Calculated properties

| compound | system | method | shortest nonbonded distance from adsorbate O to surface S [Å] |
|---|---|---|---|
| SiMe3(OH) adsorbed on a free monolayer of MoS2 | molecular adsorption, coverage 0.72 nm⁻² | r2SCAN+rVV10 | 3.27 |